Computed values

Cd$_{2}$HgSeTe$_{2}$ [No. 156] by PET-OMAD-S (machine-learned potential) => C$_{44}$ 11.75 GPa, ν (Hill average) 0.355, polycrystalline P-wave velocity 3.082 km s⁻¹, speed of sound (shear waves, polycrystal) 1.462 km s⁻¹, Debye temperature from elastic wave velocities 153.8 K
BiSbSeTe$_{2}$ [No. 10] by SCAN+rVV10 => mean atomic volume 31.8 A^3/atom
CaGeSe$_{2}$ [No. 6] by DFT-PBEsol => arithmetic mean of the Voigt and Reuss shear moduli 24.16 GPa, Hill-averaged Young's modulus 61.29 GPa, ν (Hill average) 0.269, polycrystalline P-wave velocity 4.050 km s⁻¹, speed of sound (shear waves, polycrystal) 2.278 km s⁻¹
CaLu$_{2}$AlO [No. 123], on the lattice of CaY2AlO by DFT-r2SCAN => ρ$_{0λ}$ along c 19.61 10⁻¹⁶ Ω m²